DFT results

KFe₂Cl₆ in P1̄ by r2SCAN+U+rVV10 → mean net atomic charge of K from Bader analysis 0.89 e, mean net atomic charge of Fe from Bader analysis 1.50 e, mean net atomic charge of Cl from Bader analysis -0.65 e
LaCuGa2 in Cmmm by r2SCAN → bandwidth of hyperbolic dispersion 0.00 eV, mean ε2 over 800–2500 nm (interband only, no Drude term) 24
MgSnTe2 in R-3m by r2SCAN+rVV10 → reflectivity for light of wavelength 450 nm 50 %, reflectivity for light of wavelength 550 nm 55 %, reflectivity for light of wavelength 633 nm 49 %, reflectivity for light of wavelength 650 nm 48 %
BaPdN in P42/mmc by r2SCAN → free-carrier plasma energy without interband screening 3.81 eV, lowest bare plasma energy over all polarisations 1.00 eV, lowest-energy plasmon 20.39 eV, percentage of solar radiation absorbed by an opaque slab 58 %, daylight transmittance of a 10 nm film 68 %, bandwidth of hyperbolic dispersion 0.77 eV
YMgB14 in Imma by r2SCAN → electric field gradient V_zz at Y 7.44 ×10²¹ V/m², yttrium electric field gradient (EFG) asymmetry parameter 1, electric field gradient V_zz at Mg 3.16 ×10²¹ V/m², magnesium electric field gradient (EFG) asymmetry parameter 0.99, Mg quadrupolar coupling constant C_Q (absolute value) 15.2 MHz, Mg NQR frequency ν_NQR (highest line) 4.03 MHz
NiRu₂IrAl₄ in R3̄m by r2SCAN → calculated band gap including spin-orbit coupling 0.00 eV
B₃N₃H₃F₃ in R3̄c by r2SCAN+rVV10 → Bader volume averaged over B sites 1.7 Å³, Bader volume averaged over N sites 17.6 Å³, Bader volume averaged over H sites 3.4 Å³, Bader volume averaged over F sites 16.7 Å³
Ca₄Ga₂Sn₅ in P2/m by r2SCAN → bandwidth of hyperbolic dispersion 0.00 eV, mean ε2 over 800–2500 nm (interband only, no Drude term) 29